Simulation summary

Q: What does HSE06 on r²SCAN+rVV10 geometries give for a free-standing (100) film of 6 cation layers cut from antipolar orthorhombic (Pbca) Hf0.5Zr0.5O2 (indexed on a 10.0 × 5.2 × 5.1 Å cell, Hf and Zr in alternate planes, with 1 × (3 O replaced by 2 N) on each face per 27 Å² cell) (remark: not checked against measurements)?
A: The surface energy σ (mean of both faces, relative to the crystal and free NH3 and H2O at 0 K) is 4.6 J/m2, the energy above the monoclinic bulk (space group P21/c), with NH$_3$ and H$_2$O referenced to the free molecules at 0 K is 1326.1 meV per cation, the energy of the parent bulk crystal relative to the bulk monoclinic (P21/c) phase is 55.4 meV per cation and the abs. face-to-face vacuum-level offset is 1.46 eV.

Q: What does PBEsol on r²SCAN+rVV10 geometries give for a free-standing (100) slab of tetragonal (P42/nmc) HfO$_2$ with 5 cation layers (indexed on a 3.6 × 3.6 × 5.2 Å cell, bare) (remark: not checked against measurements; it may have no barrier to the lower form; only metastable)?
A: The surface energy σ (mean of both faces) is 1.6 J/m2, the excess energy over the monoclinic bulk crystal (space group P21/c) is 872.5 meV per cation and the abs. face-to-face vacuum-level offset is 0.00 eV.